With DFT (r2SCAN), we obtain for Mg6AlBi intermetallic (space group Amm2) a real dielectric function ε1(633 nm) of -31 and an Im(ε) at 633 nm of 24.